We ran hybrid DFT (HSE06) on IrRb$_{2}$Br$_{5}$Cl [I4mm, no. 107] and found that its largest magnitude of the magnetisation integrated over one Ir-centred atomic sphere is 0.61 μB.
We ran hybrid DFT (HSE06) on BaMnP$_{2}$O$_{8}$ [P$\bar{3}$, no. 147] and found that its largest magnitude of the magnetisation integrated over one Mn-centred atomic sphere is 2.61 μB.
When Fe$_{2}$HPO$_{3}$F$_{2}$ [Pnma, no. 62] is calculated with hybrid DFT (HSE06), the largest magnitude of the magnetisation integrated over one Fe-centred atomic sphere is 3.48 μB.
We ran hybrid DFT (HSE06) on Mn$_{2}$Ca$_{3}$Si$_{4}$O$_{14}$ [C2/c, no. 15] and found that its largest magnitude of the magnetisation integrated over one Mn-centred atomic sphere is 3.32 μB.
We ran hybrid DFT (HSE06) on AgNi2I6 [P-31m] and found that its largest magnitude of the magnetisation integrated over one Ni-centred atomic sphere is 1.55 μB and its largest magnitude of the magnetisation integrated over one Ag-centred atomic sphere is 0.10 μB.
When FeBi$_{6}$P$_{2}$O$_{14}$F$_{2}$ [C2/c, no. 15] is calculated with hybrid DFT (HSE06), the largest magnitude of the magnetisation integrated over one Fe-centred atomic sphere is 3.34 μB.
We ran hybrid DFT (HSE06) on UCs$_{3}$Cl$_{7}$ [Cm, no. 8] and found that its largest magnitude of the magnetisation integrated over one U-centred atomic sphere is 1.88 μB.
We ran hybrid DFT (HSE06) on NiLiNa$_{3}$TeO$_{6}$ [C2, no. 5] and found that its largest magnitude of the magnetisation integrated over one Ni-centred atomic sphere is 1.72 μB.
When TiCoY$_{2}$O$_{6}$ [P2$_{1}$/c, no. 14] is calculated with hybrid DFT (HSE06), the largest magnitude of the magnetisation integrated over one Co-centred atomic sphere is 2.62 μB.
When CuSr$_{3}$Sb$_{2}$O$_{9}$ [C2/m, no. 12] is calculated with hybrid DFT (HSE06), the largest magnitude of the magnetisation integrated over one Cu-centred atomic sphere is 0.78 μB.
When NiBa$_{3}$Ge$_{2}$O$_{8}$ [P$\bar{3}$m1, no. 164] is calculated with hybrid DFT (HSE06), the largest magnitude of the magnetisation integrated over one Ni-centred atomic sphere is 1.76 μB.
When CoTl$_{2}$F$_{6}$ [C2/m, no. 12] is calculated with hybrid DFT (HSE06), the largest magnitude of the magnetisation integrated over one Co-centred atomic sphere is 3.13 μB, the largest magnitude of the magnetisation integrated over one Tl-centred atomic sphere is 0.17 μB and the largest magnitude of the magnetisation integrated over one F-centred atomic sphere is 0.14 μB.
When Mn$_{2}$K$_{3}$Cl$_{7}$ [I4/mmm, no. 139] is calculated with hybrid DFT (HSE06), the largest magnitude of the magnetisation integrated over one Mn-centred atomic sphere is 4.43 μB.
We ran hybrid DFT (HSE06) on CuS$_{2}$O$_{5}$ [C2/c, no. 15] and found that its largest magnitude of the magnetisation integrated over one Cu-centred atomic sphere is 0.72 μB.
We ran hybrid DFT (HSE06) on Bi2NiHfO6 [P21/c] and found that its largest magnitude of the magnetisation integrated over one Ni-centred atomic sphere is 1.73 μB.
We ran hybrid DFT (HSE06) on MnCaTlBr$_{5}$ [C2/c, no. 15] and found that its largest magnitude of the magnetisation integrated over one Mn-centred atomic sphere is 4.44 μB.